Ti6PdSn (P3) | optB88-vdW (remark: doubtful: it includes the strain energy of another functional's geometry) | ΔH_f: -0.30 eV atom⁻¹